{"formula": "ordered In0.5Ga0.5Se", "sg": "P63mc", "case": "freestanding sheet, 2L", "xc": "PBE+D3(BJ)", "cleaving energy [J m⁻²]": 0.31}
{"formula": "CdSiSeTe2", "sg": "R3m", "case": "freestanding sheet, 2L", "xc": "rev-vdW-DF2", "cleaving energy [J m⁻²]": 0.34}
{"formula": "hexagonal gallium(II) telluride", "case": "freestanding sheet, 2L", "xc": "PBE+D3(BJ)", "cleaving energy [J m⁻²]": 0.32}
{"formula": "aluminum trichloride (AlCl3)", "sg": "C2/m", "case": "freestanding sheet, 2L", "xc": "PBE+D3(BJ)", "cleaving energy [J m⁻²]": 0.19}
{"formula": "vulcanite (copper(II) telluride)", "sg": "Pmmn", "case": "freestanding sheet, 3L", "xc": "PBE+D3", "cleaving energy [J m⁻²]": 0.47}
{"formula": "rhombohedral molybdenum(IV) sulfide", "case": "freestanding sheet, 4L", "xc": "LDA", "cleaving energy [J m⁻²]": 0.38}
{"formula": "Ge2SSe", "sg": "P21/m", "case": "sheet, 2 layers", "xc": "LDA", "cleaving energy [J m⁻²]": 0.57}
{"formula": "Sb4Se3Te3", "sg": "C2/m", "case": "sheet, 1 layer", "xc": "PET-OMat-S+D3(BJ) (machine-learned potential)", "cleaving energy [J m⁻²]": 0.38}
{"formula": "ordered GaSe0.5S0.5", "sg": "P63mc", "case": "freestanding sheet, 2L", "xc": "PBE+D3(BJ)", "cleaving energy [J m⁻²]": 0.30}
{"formula": "niobium oxydiiodide (NbOI2)", "sg": "C2", "case": "freestanding sheet, 3L", "xc": "r²SCAN+D3(BJ)", "cleaving energy [J m⁻²]": 0.27}
{"formula": "cadmium(II) chloride (CdCl2)", "sg": "R-3m", "case": "freestanding sheet, 1L", "xc": "PET-OMat-S+D3(BJ) (machine-learned potential)", "cleaving energy [J m⁻²]": 0.19}
{"formula": "Mo2S3Se", "sg": "Pm", "case": "sheet, 1 layer", "xc": "r²SCAN+D3(BJ)", "cleaving energy [J m⁻²]": 0.44}
{"formula": "Bi3SbS2Te4", "sg": "Cm", "case": "freestanding sheet, 2L", "xc": "rev-vdW-DF2", "cleaving energy [J m⁻²]": 0.33}
{"formula": "WSeTe", "sg": "P-3m1", "case": "freestanding sheet, 1L", "xc": "PET-OMat-S+D3(BJ) (machine-learned potential)", "cleaving energy [J m⁻²]": 0.57}
{"formula": "ordered In0.5Ga0.5S", "sg": "R3m", "case": "freestanding sheet, 1L", "xc": "r²SCAN+D3(BJ)", "cleaving energy [J m⁻²]": 0.27}
{"formula": "Mg2H2O3", "sg": "P-3m1", "case": "freestanding sheet, 2L", "xc": "optB88-vdW", "cleaving energy [J m⁻²]": 0.54}